Calculated properties

HfN (P6_3/mmc) by PW91 => average DOS within approximately ±0.2 eV of the Fermi level 0.254 states/eV per atom
LaMn4Al8 (I4/mmm), -1.5% biaxial strain in the (001) plane by DFT-PBEsol => cell volume per atom 15.1 Å³/atom